With HSE06, we obtain for EuBiO2(NO3) (space group Cm, No. 8) a computed band gap of 0.40 eV.
Calculations on KLiTiS3 (space group C2/c, No. 15) with HSE06 yield a computed band gap of 2.04 eV.
With HSE06, we obtain for Ni2Pd9Pt (space group P4/mmm, No. 123) a computed band gap of 0.00 eV.
Calculations on Ba3MoN3 (space group P63/m, No. 176) with HSE06 yield a computed band gap of 0.00 eV.
Calculations on C16H14N2O6S2 (space group P21/c, No. 14) with r2SCAN+rVV10 yield a computed band gap of 2.97 eV.
With HSE06, we obtain for Sr2Zn2As3 (space group C2/m) a computed band gap of 0.66 eV.
Calculations on Ca3CmTi4O12 (space group Pm, No. 6) with HSE06 yield a computed band gap of 0.00 eV.
Calculations on Ba3NiNb2O9 (space group P-3m1, No. 164) with HSE06 yield a computed band gap of 4.32 eV.
With HSE06, we obtain for Ra2GdSbO6 (space group Fm-3m, No. 225) a computed band gap of 5.25 eV.
With HSE06, we obtain for Tl2Zn3RhF12 (space group C2/m, No. 12) a computed band gap of 1.70 eV.
Calculations on Na2LiZnCl5 (space group Cmc21, No. 36) with r²SCAN yield a computed band gap of 4.82 eV.
Calculations on AgPbICl2 (space group P21/m, No. 11) with HSE06 yield a computed band gap of 2.89 eV.
Calculations on Ba2AgCuSe2F2 (space group P-4m2, No. 115) with HSE06 yield a computed band gap of 2.41 eV.
With r²SCAN, we obtain for matlockite-type EuOCl a computed band gap of 0.00 eV.
With HSE06, we obtain for Cs2LiEuI6 (space group Fm-3m, No. 225) a computed band gap of 0.28 eV.
With HSE06, we obtain for KAc2US6 (space group R3, No. 146) a computed band gap of 2.80 eV.
Calculations on Sn(SO4)2·2H2O (space group P21/c, No. 14) with HSE06 yield a computed band gap of 5.77 eV.
With HSE06, we obtain for Ac3Zn2CoO9 (space group P-3m1) a computed band gap of 0.00 eV.
With HSE06, we obtain for Ca2CeHfAs4 (space group P2/m, No. 10) a computed band gap of 0.37 eV.
Calculations on K2AcScTe4 (space group P2/m) with r2SCAN+rVV10 yield a computed band gap of 1.45 eV.
With r²SCAN, we obtain for Sc3Se2S2 (space group C2/m, No. 12) a computed band gap of 0.00 eV.
Calculations on Li3Ca2US6 (space group C2/m, No. 12) with r²SCAN yield a computed band gap of 1.53 eV.
With HSE06, we obtain for RaCa2MgSi2O8 (space group P-3, No. 147) a computed band gap of 6.67 eV.
Calculations on K2Eu2BiSb (space group P4mm, No. 99) with HSE06 yield a computed band gap of 1.42 eV.